Within r2SCAN+D3(BJ), Al2Ga4SeS5 (No. 8) is found to have a formation energy of -0.86 eV/atom.
BaCoRhGe2 (No. 119) was studied in PET-OMat-S (machine-learned potential), where its formation energy equals -0.54 eV/atom.
Ti2Cu3Al (P63/mmc) was studied in DFT (PBEsol), where its formation energy equals -0.22 eV/atom.
Within rev-vdW-DF2, Cs2LiSb (No. 63) (remark: doubtful: it includes the strain energy of another functional's geometry) is found to have a formation energy of -0.50 eV/atom.